Calculated properties

a-GeTe₄ was studied in r²SCAN with HSE06's shift (remark: a learned potential made the glass), where its n at 1550 nm equals 4.335.

Within r²SCAN with HSE06's shift, amorphous germanium-tellurium-selenium-sulfur (49 at.% Ge, 11 at.% Te, 22 at.% Se and 18 at.% S) (remark: a learned potential made the glass) is found to have a n at 1550 nm of 3.608.

amorphous As5Se80S15 was studied in r²SCAN with HSE06's shift (remark: a learned potential made the glass), where its n at 1550 nm equals 2.630.

amorphous germanium-selenium-sulfur (22 at.% Ge, 72 at.% Se and 6 at.% S) was studied in r²SCAN with HSE06's shift (remark: a learned potential made the glass), where its n at 1550 nm equals 2.393.

amorphous silver-arsenic-selenium (23 at.% Ag, 42 at.% As and 35 at.% Se) was studied in r²SCAN with HSE06's shift (remark: a learned potential made the glass), where its n at 1550 nm equals 4.218.

amorphous germanium-tellurium-sulfur (5 at.% Ge, 78 at.% Te and 17 at.% S) was studied in r²SCAN with HSE06's shift (remark: a learned potential made the glass), where its n at 1550 nm equals 4.539.

amorphous germanium-arsenic-tellurium-selenium (48 at.% Ge, 11 at.% As, 27 at.% Te and 14 at.% Se) was studied in r²SCAN with HSE06's shift (remark: a learned potential made the glass), where its n at 1550 nm equals 4.597.

amorphous Sb33Ge14Se53 was studied in r²SCAN with HSE06's shift (remark: a learned potential made the glass), where its n at 1550 nm equals 3.552.

amorphous arsenic-selenium (18 at.% As and 82 at.% Se) was studied in r²SCAN with HSE06's shift (remark: a learned potential made the glass), where its n at 1550 nm equals 2.731.

amorphous silver-germanium-silicon-selenium (5 at.% Ag, 21 at.% Ge, 37 at.% Si and 37 at.% Se) was studied in r²SCAN with HSE06's shift (remark: a learned potential made the glass), where its n at 1550 nm equals 3.531.

amorphous germanium-tellurium-sulfur (30 at.% Ge, 34 at.% Te and 36 at.% S) was studied in r²SCAN with HSE06's shift (remark: a learned potential made the glass), where its n at 1550 nm equals 3.058.

amorphous Ge21Sb20Te59 was studied in r²SCAN with HSE06's shift (remark: a learned potential made the glass), where its n at 1550 nm equals 4.852.

Within r²SCAN with HSE06's shift, amorphous germanium-arsenic-tellurium (16 at.% Ge, 50 at.% As and 34 at.% Te) (remark: a learned potential made the glass) is found to have a n at 1550 nm of 4.299.

amorphous antimony-selenium-sulfur (40 at.% Sb, 32 at.% Se and 28 at.% S) was studied in r²SCAN with HSE06's shift (remark: a learned potential made the glass), where its n at 1550 nm equals 3.026.

Within r²SCAN with HSE06's shift, amorphous gallium-tellurium (12 at.% Ga and 88 at.% Te) (remark: a learned potential made the glass) is found to have a n at 1550 nm of 4.526.

amorphous germanium-tellurium-sulfur (21 at.% Ge, 40 at.% Te and 39 at.% S) was studied in r²SCAN with HSE06's shift (remark: a learned potential made the glass), where its n at 1550 nm equals 3.077.